optPBE-vdW run on FeRh2Co (I-4m2), neutral Rh vacancy (VRh) (site 2 of 2), 32 atoms/cell finished: N(E) within ~0.4 eV of EF = 1.438 states/eV per atom, near-EF spin polarization = -2.77 %, total spin magnetic moment of the cell = 33.74 Bohr magnetons, maximum site-projected spin moment = 2.562 Bohr magnetons
r2SCAN run on AuAg4In7 (Amm2) finished: N(E) within ~0.4 eV of EF = 0.356 states/eV per atom
PBEsol run on Ni8SiGe7 (R3) finished: N(E) within ~0.4 eV of EF = 0.464 states/eV per atom, mixing enthalpy with respect to P213 NiSi and P213 NiGe = 4.992 meV/atom
r2SCAN run on Ti4TaN4 (I4/m), neutral N vacancy (VN), 36 atoms/cell finished: N(E) within ~0.4 eV of EF = 0.443 states/eV per atom
LDA run on V8GaC4 (P-1), neutral vanadium vacancy (Vac_{V}) (site 2 of 4), 26 atoms/cell finished: N(E) within ~0.4 eV of EF = 0.692 states/eV per atom
r2SCAN run on Y5InGa2 (I4/mcm), neutral Y vacancy (VY) (4-fold site), 32 atoms/cell finished: N(E) within ~0.4 eV of EF = 0.778 states/eV per atom
r2SCAN run on B2 CoGa (Pm-3m), Ca substituting for Ga, 6.25% Ca finished: N(E) within ~0.4 eV of EF = 0.507 states/eV per atom
r2SCAN run on Sn3Sb2Se6 (P-31m) finished: N(E) within ~0.4 eV of EF = 0.139 states/eV per atom
r2SCAN run on Y2IrNi3As4 (P-4m2), neutral Ir-on-Ni antisite (IrNi) (4-fold site), 30 atoms/cell finished: N(E) within ~0.4 eV of EF = 0.402 states/eV per atom
HSE06 run on Ta2Nb (I4/mmm) finished: N(E) within ~0.4 eV of EF = 1.118 states/eV per atom
rMS-RPBEl run on Hf4ZrAl (P-6) finished: N(E) within ~0.4 eV of EF = 0.816 states/eV per atom, mixing enthalpy with respect to P-62m Hf5Al and P-62m Zr5Al = 3.101 meV/atom
r2SCAN run on SrRuCuO5 (C2/c) finished: N(E) within ~0.4 eV of EF = 0.652 states/eV per atom
r2SCAN run on Fe4Al3Si (P4/mmm) finished: N(E) within ~0.4 eV of EF = 0.756 states/eV per atom, near-EF spin polarization = -50.27 %, maximum site-projected spin moment = 0.956 Bohr magnetons
vdW-DF-C09 run on LaPd2O4 (I41/a) finished: N(E) within ~0.4 eV of EF = 0.558 states/eV per atom
LDA run on Te6As3P5 (Pm) finished: N(E) within ~0.4 eV of EF = 0.228 states/eV per atom
r2SCAN run on Yb2SnGe2 (P4/mbm), substitutional Si impurity at the Ge site (SiGe), 1 out of 12 (remark: doubtful: the average over energy may be far from the value at the Fermi level itself, and can even change the other way) finished: N(E) within ~0.4 eV of EF = 4.205 states/eV per atom
LDA run on Mo3VS5Se3 (Pm) finished: N(E) within ~0.4 eV of EF = 0.342 states/eV per atom
HSE06 run on Ni7Zn3 (C2/m), Al substituting for Ni (site 2 of 4), 14.3% Al (remark: doubtful: the cell isn't fully relaxed) finished: N(E) within ~0.4 eV of EF = 0.309 states/eV per atom, near-EF spin polarization = -11.89 %, total spin magnetic moment of the cell = 2.189 Bohr magnetons, maximum site-projected spin moment = 0.917 Bohr magnetons
SOGGA run on Ta3Nb8 (C2/m) finished: N(E) within ~0.4 eV of EF = 1.411 states/eV per atom
r2SCAN+SOC run on Zr6VTe2 (P-62m), Br substituting for Te, 16.7% Br finished: N(E) within ~0.4 eV of EF = 0.850 states/eV per atom
PBEsol run on Mn2CoSb (F-43m), neutral Sb vacancy (VSb), 32 atoms/cell (remark: doubtful) finished: N(E) within ~0.4 eV of EF = 0.731 states/eV per atom, near-EF spin polarization = 24.37 %, total spin magnetic moment of the cell = 22.41 Bohr magnetons, maximum site-projected spin moment = 3.394 Bohr magnetons
PBEsol+U run on CuNi2TeO6 (R3) finished: N(E) within ~0.4 eV of EF = 0.276 states/eV per atom, near-EF spin polarization = -94.19 %, maximum site-projected spin moment = 1.732 Bohr magnetons
optB86b-vdW run on delta-Pd2Al3, substitutional Tl impurity at the Al site (TlAl) (11-fold site), 1 out of 27 finished: N(E) within ~0.4 eV of EF = 0.245 states/eV per atom
vdW-DF3-opt1 run on Ti3Mo2Al (P4/mmm), neutral Al-on-Mo antisite (AlMo), 24 atoms/cell finished: N(E) within ~0.4 eV of EF = 0.937 states/eV per atom
r2SCAN run on TiTa2VSi8 (C2), neutral interstitial H (H_{i}), 36 atoms/cell finished: N(E) within ~0.4 eV of EF = 0.399 states/eV per atom
PBEsol run on Ca2Cu4Si3P (P4mm), substitutional As impurity at the P site (AsP), 1 out of 4 finished: N(E) within ~0.4 eV of EF = 0.264 states/eV per atom
r2SCAN run on LaCuO3 (R-3c), substitutional Lu impurity at the La site (LuLa), 1 out of 8 finished: N(E) within ~0.4 eV of EF = 0.253 states/eV per atom
r2SCAN+SOC run on L12 AuAg3 finished: N(E) within ~0.4 eV of EF = 0.262 states/eV per atom
r2SCAN run on Sc6ZrS8 (Fm-3m), neutral Zr-on-S antisite (ZrS) (5-fold site), 30 atoms/cell finished: N(E) within ~0.4 eV of EF = 0.503 states/eV per atom
r2SCAN run on NiAs-type SnCu, substitutional Ga impurity at the Cu site (GaCu), 1 out of 16 (remark: doubtful) finished: N(E) within ~0.4 eV of EF = 0.314 states/eV per atom
r2SCAN+SOC run on Sc4InGeC2 (P-6m2), neutral C vacancy (VC), 32 atoms/cell finished: N(E) within ~0.4 eV of EF = 0.385 states/eV per atom
rVV10 run on 1T-titanium diselenide (P-3m1), substitutional Ir impurity at the Ti site (IrTi), 1 out of 9 finished: N(E) within ~0.4 eV of EF = 0.291 states/eV per atom